Calculated properties

According to PBE0-D3(BJ)//ωB97X-D3(BJ), gaseous CoCp(C2H4)2 (name: (cyclopentadienyl)bis(ethylene)cobalt) (remark: not checked against measurements; the double hybrid and the other functionals disagree) has an AIE of 6.36 eV, an adiabatic electron affinity EA_ad of 0.46 eV and a first VDE of the corresponding monoanion of 0.91 eV.
At the ωB97M-V//ωB97X-D3(BJ) level, gaseous ZnCl(C2H4) (name: chloro(ethylene)zinc) (remark: not checked against measurements) shows an AIE of 6.76 eV.
At the ωB97M-V//ωB97X-D3(BJ) level, gaseous TaCl3(NHMe) (name: trichloro(methylamido)tantalum) (remark: not checked against measurements) shows an AIE of 6.63 eV.
According to ωB97M-V//ωB97X-D3(BJ), gaseous CF3CFCCF3 (remark: not checked against measurements) has an adiabatic ionization energy (rearranged cation) of 8.09 eV.